compound & space group & method & average volume per atom [Å³ per atom] \\
\hline
AlGeHf$_{3}$Zr$_{3}$ & R$\bar{3}$ & GGA-PBEsol & 19.9 \\